Computed values

InBP2(11-20) slab [No. 160], 3.6 Å film
functional: PBE+D3(BJ)
remark: doubtful: it includes the strain energy of another functional's geometry
surface energy γ: 0.38 J/m^2

Zr2GeSiO8 [No. 82], neutral V_O center (next to 1 Si), 24-atom cell, from the pure elements
functional: SevenNet-0 (machine-learned potential)
E_form: 6.07 eV

Sn2PtSSe5 [No. 156], neutral S_Sn center (site 2 of 2), 36-atom cell, from the pure elements
functional: rev-vdW-DF2
E_form: 1.84 eV

zinc-blende SnGe(110) slab, 6.6 Å film, hydrogen-capped
functional: rev-vdW-DF2
VBM depth below vacuum: 4.81 eV

Ge2Si(001) slab [No. 63], 13.1 Å film, hydrogen-capped
functional: HSE06@PBE
calculated minimum direct band gap: 0.907 eV

Ti2NbVSi8 [C222]
functional: DFT-PBE
remark: doubtful: it includes the strain energy of another functional's geometry
heat of formation: -0.52 eV/atom

PtPdF8 [C2]
functional: DFT-PBE
separation of the closest pair of atoms: 1.873 Å

In2Al3As4Sb [No. 160]
functional: DFT-PBEsol
wavenumber of the lowest-lying optical phonon at the Brillouin zone centre (negative if imaginary): 32.51 cm-1

cubic Ag2O(111) slab [No. 224], 5.4 Å film
functional: revPBE
VBM depth below vacuum: 5.28 eV

TiMoGe2Si2(100) slab [No. 5], 4.2 Å film
functional: DFT-PBE
work function Φ: 4.54 eV

CaPbF4 [P21/m], (010) surface, 7.5 Å film
functional: DFT-PBEsol
CBM depth below vacuum: 1.95 eV

TiS [P63/mmc], (10-10) surface, 8.3 Å film
functional: DFT-PBE
remark: doubtful: it includes the strain energy of another functional's geometry
surface energy γ: 1.13 J/m^2

InGaAlAs3 [No. 156]
functional: SevenNet-0 (machine-learned potential)
cell volume per atom: 25.6 Å^3/atom

Sn6SiGeO16 [No. 47]
functional: LAK
remark: doubtful: it includes the strain energy of another functional's geometry
alloy formation enthalpy from the Immm parent compounds Sn3GeO8 and Sn3SiO8: 3.270 meV atom⁻¹

Ni
functional: DFT-PBEsol
K0: 230 GPa
experiment: bulk modulus = 188 GPa (fcc, 0 K)

L11 NiCu, Au_Cu center, 25% Au
functional: DFT (LDA)
remark: doubtful
spin polarization near EF: -10.86 %
total spin moment per cell: 0.470 Bohr magnetons

hexagonal La2O2S
functional: PBE0@PBE
calculated energy band gap: 5.19 eV

cubic perovskite ScRh3B, neutral Rh_Sc center, 40-atom cell, from the pure elements
functional: rSCAN
remark: doubtful: it includes the strain energy of another functional's geometry
E_form: 5.76 eV

CdI2-type HfS2, Br_S center, under -3% of biaxial strain in the (0001) plane, 1 in 18
functional: DFT-PBE
remark: doubtful: it includes the strain energy of another functional's geometry
energy of substitution: 0.21 eV

BiScO3 [No. 161], Mn_Sc center, 1 in 6
functional: B3LYP
calculated largest energy gap near the Fermi level: 3.433 eV
calculated HOMO-LUMO gap: 3.433 eV
total spin moment per cell: 4 Bohr magnetons
maximum spin magnetic moment on a single atom: 3.692 Bohr magnetons

ZrSiC2(010) slab [No. 26], 18.7 Å film
functional: DFT-PBE
remark: doubtful: the average over energy may be far from the value at the Fermi level itself, and can even change the other way
average DOS within approximately ±0.2 eV of the Fermi level: 0.037 states/eV per atom

Al5PSbAs3 [No. 1], neutral V_Al center (next to 2 As and 2 P), 30-atom cell
functional: DFT-PBEsol
mean outward NN displacement Δr around the defect: -0.182 Å
largest host-atom relaxation distance: 0.368 Å

Rb2ZnNiCl6 [No. 147]
functional: DFT-HSE06
calculated largest energy gap near the Fermi level: 3.686 eV
calculated HOMO-LUMO gap: 3.686 eV
maximum spin magnetic moment on a single atom: 1.607 Bohr magnetons

WMoB4 [No. 160]
functional: MACE-MPA-0 (machine-learned potential)
C44: 183.5 GPa
Poisson's ratio from the Hill-averaged bulk and shear moduli: 0.252

GeSi2N4 [Cc], V substituting for Si (site 1 of 2), 1 in 8
functional: DFT-PBE
unit-cell parameter a: 6.665 Å
unit-cell edge length b: 9.437 Å
c: 5.774 Å
average distance from the impurity site to the 4 nearest atoms: 1.875 Å
ΔV/V (per-atom volumes): 2.093 %

TiW2(001) slab [No. 69], 20.0 Å film
functional: DFT-PBEsol
work function Φ: 5.13 eV

face-centered cubic Tc(001) slab, 3.9 Å film
functional: DFT-PBE
surface energy γ: 2.85 J/m^2

alumotantite (AlTaO4)
functional: HSEsol
calculated largest energy gap near the Fermi level: 4.926 eV
calculated HOMO-LUMO gap: 4.926 eV

InGaSeTe [P3m1]
functional: PET-MAD-S 1.6+D3(BJ) (machine-learned potential)
C44: 10.01 GPa

zinc-blende BSb
functional: B3LYP
calculated energy band gap: 1.95 eV

TaMo(100) slab [No. 65], 11.3 Å film
functional: DFT-PBEsol
remark: doubtful: it includes the strain energy of another functional's geometry
surface energy γ: 3.54 J/m^2

TiAl [P-6m2]
functional: DFT-r2SCAN
average DOS within approximately ±0.2 eV of the Fermi level: 1.164 states/eV per atom
mean Fermi velocity ⟨vF⟩: 3.163 10⁵ m/s